First-principles data

* wurtzite Al0.75Sc0.25N:Be (12.5% of cation sites) with compensating N vacancies (4.17% of N sites), fully relaxed, single Al30Sc12Be6N46 SQS, single domain: r2SCAN+rVV10 (remark: this method missed its lab check) d31 -6.4 pm/V, d15 -1.8 pm/V
* bare Ge(100), with buckled dimers (p(2×2)), C atom (bonded to H and 2 C; one of 5 alike) of intact adsorbed aniline, coverage 0.78 per nm²: HSE06 ΔSCF on r2SCAN+rVV10 geometries (remark: not checked against measurements; less sure, as electrons probably drifted into a level that the hole pulls down) core-level C 1s binding-energy shift (relative to C bonded to H and 2 C in gaseous aniline, 1.39 and 1.39 Å from its heavy neighbours) -0.14 eV
* low-density a-InGaZnO4 (ρ = 5.53 g/cm³), In atom (neighbours O at 2.11, 2.11, 2.22, 2.23 and 2.26 Å; nearest metal Ga at 2.95 Å; 2.41 Å from the defect) at an O vacancy (charge +1; the missing O was bonded to 2 In and 1 Ga; nearest metals Ga at 1.8 Å, In at 2.4 Å, In at 3.0 Å, Zn at 3.1 Å and In at 3.4 Å): r²SCAN (remark: not checked against measurements; a learned potential made the glass; it may ionize in a larger cell; this method's Ga and In couplings were 30 to 70% too small in two measured radicals; the isotropic part lacks core polarization; this form is never the stable one in HSE06) ¹¹⁵In isotropic hyperfine coupling constant 225 MHz, A_min(¹¹⁵In) (hyperfine principal value of smallest magnitude) 221 MHz, principal value of A(¹¹⁵In) with the second-largest magnitude 221 MHz, largest-magnitude eigenvalue of the In-115 hyperfine matrix 234 MHz
* amorphous In-Ga oxide (In:Ga = 1:1), In atom (bonded to 5 O at 2.07 to 2.23 Å) (the lower in coupling of 2 such), defect-free, quenched sample 3: HSE06 on r2SCAN geometries (remark: such values missed their lab check, which had only other elements; a learned potential made the glass) C_Q(¹¹⁵In) -265 MHz
* atomic Cl adsorbed on a free monolayer of h-BN, surface coverage 0.74 /nm²: r2SCAN+rVV10 shortest bond from adsorbate Cl to surface N 2.54 angstrom
* surface-hydroxylated α-Al2O3(0001) with bridge-bonded OH at an areal density of 15.3 nm⁻², band of the O-H stretch of hydrogen-bonded OH bonded to two Al and Hf (2 modes per cell) at the reacting site before the step O-H* + O-HfCl3* → (O)2HfCl2* + HCl (earlier: HfCl4 binds at O-H and loses Cl as HCl), slab model with a cell area of 1.4 nm²: r2SCAN+rVV10 (remark: such values missed their lab check in r2SCAN+rVV10) harmonic band position averaged over modes with intensities as weights 3385 1/cm, harmonic vibrational frequency upon H-to-D isotopic substitution 2464 1/cm
* oxygen vacancy near the a-Al2O3/a-InGaZn4O7 interface, 0.2 Å into the amorphous InGaZn4O7 from interface 2, total charge 0, reaction: the O vacancy + H2 → 2 H on its cations: HSE (remark: one path at one site in one model; an end point may not be fully relaxed; not checked against measurements) ΔE‡ (forward) 0.75 eV
* ZrO2 in the amorphous state, one He atom, at the saddle point of the hop through one cell's limiting aperture, a ring window of 4 Zr and 4 O atoms, centered 1.55 Å from the closest atom of the undeformed glass, nearest contact He–O 2.03 Å: r2SCAN+rVV10 (remark: a learned potential made the glass; bonds of the glass change) He Bader charge -0.05 e, maximum displacement d_max of any glass atom 0.55 angstrom, deformation energy of the glass 0.70 eV
* bixbyite In2O3 in Ia-3, Ge on In's site next to N on O's site, charge +3, spin 1/2, on the In site with 6 O at a mean 2.19 Å, about C1 symmetry, nucleus: In with 5 O at 2.12 to 2.15 Å, 2.88 Å from the atom with the most spin: r2SCAN on HSE06 geometries (remark: the isotropic part lacks core polarization) isotropic part of the ¹¹⁵In hyperfine interaction -21.2 MHz, anisotropic ¹¹⁵In hyperfine interaction constant b (A∥ = a + 2b) 1.00 MHz
* gaseous (CH2SiH2)2, name: 1,3-disilacyclobutane: ωB97M-V without VV10//ωB97X-D3(BJ) total dipole moment 0.39 D, isotropic static electronic polarizability 11.3 Å^3
* 2L α-In2Se3 (tetrahedral sides inward, AcBbA/BcCaB → AcBbA/CaAbC sliding), biaxial strain of -4%, stacking sequence read from the bottom up, capital letters denote anions: optB86b-vdW (remark: not checked against measurements) C11 component of the monolayer's 2D stiffness tensor 85.5 N/m, C12 component of the monolayer's 2D stiffness tensor 38.7 N/m
* gaseous C4H3O (SMILES [c]1ccoc1): ωB97M-V//ωB97X-D3(BJ) (remark: not checked against measurements) electron affinity E(optimized neutral) − E(optimized anion) 1.67 eV
* gas-phase dissociative ionization e⁻ + AlF3(OMe2) → AlF2(OMe2)⁺ + F + 2 e⁻: B2GP-PLYP-D3(BJ)//ωB97X-D3(BJ) (remark: not checked against measurements) E_th (thermochemical, 0 K) 13.06 eV
* bare Ru(0001) slab, reaction Ru(C6H6)(chd) → C12H13Ru* + H* (by C-H scission; Ru(C6H6)(chd) = (benzene)(1,3-cyclohexadiene)ruthenium) at a full inhibitor layer of aniline (bound by aniline → C6H6N* + ½ H2; 1.9 per nm²), 1.57 nm² periodic slab model: r2SCAN+rVV10 (remark: not checked against measurements; a spectator ligand has slipped on or left its metal; an unconfirmed saddle; the top may be a constrained point on the way into the layer) transition-state energy referenced to the reactants at infinite separation 0.07 eV, energy barrier with respect to the adsorbed state 1.14 eV, increase in TS energy caused by the inhibitor, relative to the uninhibited surface, each at its best site 3.19 eV
* CCHCHC* dissociation into CHCHC* and C* on Ir(111) with 3.9 preadsorbed O atoms per nm², periodic surface cell of 1.03 square nanometres: optB88-vdW//rev-vdW-DF2 (remark: not checked against measurements) reaction energy at infinite separation of the adsorbed species 0.86 eV
* antipolar o-phase of Hf0.5Zr0.5O2 with space group P 2_1/b 2_1/c 2_1/a (Pbca), epitaxially strained to the (111) plane of the polar phase at -3% biaxial strain, in its own lowest-energy orientation, single Hf16Zr16O64 SQS: DFT-LDA (remark: not checked against measurements) shortest lattice parameter of the pseudocubic cell 4.923 angstrom, intermediate pseudocubic lattice parameter 4.963 angstrom, longest pseudocubic lattice parameter 5.132 angstrom
* Mo (bcc) sigma-5 (210)[001] symmetric tilt boundary containing Cl, 0.89 nm² per solute atom: r²SCAN (remark: only its sign was checked against measurements) free-surface minus interface segregation energy per solute atom (Rice-Wang, negative = embrittling), with the solute at its as-cleaved surface site -3.87 eV, ΔW_sep (solute at its as-cleaved surface site) -0.70 J/m²
* a 4-layer stack of MoSe2 in AbA BcB AbA BcB stacking, sites lettered from the bottom, anions in capitals, doped by two symmetric gates, carriers at 300 K, atoms held fixed: DFT-LDA (remark: not checked against measurements) carrier fraction in layer 3 (counted from the bottom) at 1×10¹³ cm⁻² electron doping 0.38, carrier fraction in layer 4 (counted from the bottom) at 1×10¹³ cm⁻² electron doping 0.15, carrier fraction in layer 1 (counted from the bottom) at 3×10¹³ cm⁻² electron doping 0.22, carrier fraction in layer 2 (counted from the bottom) at 3×10¹³ cm⁻² electron doping 0.27, carrier fraction in layer 3 (counted from the bottom) at 3×10¹³ cm⁻² electron doping 0.34, carrier fraction in layer 4 (counted from the bottom) at 3×10¹³ cm⁻² electron doping 0.17
* monoclinic HfO2, point defect W_Hf, q = +2, n_def = 1 × 10²⁰ cm⁻³, no scattering by free carriers: r2SCAN + T-matrix and Boltzmann transport (remark: this method missed its lab check on dopants that give free carriers; the defect's scattering is probably a little low; the change in the bonds probably reaches beyond the atoms calculated; the host's anharmonic force constants fit less well than usual) mean phonon scattering rate at 1.5 THz due solely to defect-induced IFC changes 0.90 ns⁻¹, mean phonon scattering rate at 2 THz due solely to defect-induced IFC changes 3.5 ns⁻¹, mean phonon scattering rate at 3 THz due solely to defect-induced IFC changes 23 ns⁻¹, mean phonon scattering rate at 4 THz due solely to defect-induced IFC changes 38 ns⁻¹, mean phonon scattering rate at 6 THz due solely to defect-induced IFC changes 54 ns⁻¹, mean phonon scattering rate at 8 THz due solely to defect-induced IFC changes 76 ns⁻¹
* Mo(OH)Cl on Mo/N-terminated β-Mo2N(001): rev-vdW-DF2 (remark: this method missed its lab check) energy of formation from Mo(s), HCl(g), H2O(g) and H2(g) -2.11 eV
* Se-site substitutional SH in a single layer of InSe in vacuum: r2SCAN+rVV10 (remark: such values missed their lab check) (+1/-1) CTL above the VBM 1.40 eV, (+1/-1) CTL below the CBM 0.67 eV, vacuum-aligned ε(+1/-1) -4.87 eV
* atomic Cl adsorbed on AlN(0001), with three F for every four top Al atoms, surface coverage 1.00 /nm²: r2SCAN+rVV10 (remark: the slab has an unscreened polarization field; a bond of the surface opens) shortest bond from adsorbate Cl to surface Al 2.47 angstrom
* the gas-phase dissociative ionization e⁻ + SnHMe3 → SnHMe2⁺ + CH3 + 2 e⁻: r2SCAN-D4//ωB97X-D3(BJ) (remark: not checked against measurements) E_th (thermochemical, 0 K) 9.45 eV
* aqueous reaction in which a water molecule, assisted by HF, cleaves the Si-Cl bond of SiCl2(OH)-Cl, 3 extra explicit H2O, [etchant] = 1 M, associative pathway: r2SCAN-D4/SMD//B3LYP-D4 (remark: this method missed its lab check; the change with temperature is unreliable) log₁₀(k_TST/s⁻¹) per bond (80 °C, [etchant] = 1 M) 4.6
* bare W(110), reaction HfCp(NMe2)3 → C11H22HfN3* + H* (by C-H scission; HfCp(NMe2)3 = (cyclopentadienyl)tris(dimethylamido)hafnium) at a full inhibitor layer of methanethiol (bound by MeSH → CH3S* + ½ H2; 8.1 per nm²), 1.48 nm² cell, gas at 10 Pa: transition-state theory on optB88-vdW//r2SCAN+rVV10 (remark: not checked against measurements; with estimated vibrations) Arrhenius activation energy for reaction from the adsorbed state (250 °C) 3.69 eV, log10 of the forward rate constant from the adsorbed state (s⁻¹) at 250 °C -27.3, log10 γ (γ = reaction probability per collision) at 250 °C -38.8
* Ca2MgPd2 in Immm: r2SCAN + Boltzmann transport (remark: this method missed its lab check) a-axis phonon-limited resistivity at 295 K 6.04 uOhm cm, ρ_b(295 K), phonon-limited 7.13 uOhm cm, ρ_ph along the c axis at 295 K 8.78 uOhm cm, direction-averaged phonon-limited resistivity at 295 K 7.15 uOhm cm
* the gas-phase dissociative electron attachment e⁻ + iPrCpH → C5H5 (SMILES [C]1=CC=CC1) + iPr⁻, parent molecule: 1-isopropylcyclopentadiene: ωB97M-V//ωB97X-D3(BJ) (remark: not checked against measurements) E_th (thermochemical, 0 K) 4.76 eV
* gas-phase dissociative ionization e⁻ + Zr(MeCp) → Zr + MeCp⁺ + 2 e⁻: PBE0-D3(BJ)//ωB97X-D3(BJ) (remark: not checked against measurements; a ground state's spin is unsure; an atom's spin-orbit lowering may be too small) E_th (thermochemical, 0 K) 12.25 eV
* interstitial F in a stack of orthorhombic Hf0.5Zr0.5O2 between TiN(111) electrodes with 5.6 more O per nm², 2.1 Å from the outermost electrode layer at interface 2, areal density 6.3×10¹³ cm⁻²: HSE (remark: one site in one model; run without spin; only its sign was checked against measurements) electron injection barrier shift (positive = EWF increase) 0.16 eV
* B2 AlRu in Pm-3m, r2SCAN-relaxed structure: r2SCAN + Boltzmann transport with a constant mean free path (remark: this method missed its lab check) low-field ordinary Hall constant at 295 K (positive if hole-like) 1.40 ×10⁻¹⁰ m³/C
* near-interface C dangling bond backed by three Si, SiO2 on the polar faces of 4H-SiC, model 4, 1.0 Å into the 4H-SiC from its (000-1) carbon-face interface with SiO2 (interface 2): r²SCAN (remark: one site in one model; the same calculation in HSE06 failed its lab check) (0/-1) charge transition level above the VBM of 4H-SiC 1.29 eV
* aqueous [Hg(NH3)5]²⁺, trigonal bipyramidal, singlet: B3LYP-D4/C-PCM with no outer waters highest harmonic vibrational frequency 3585 1/cm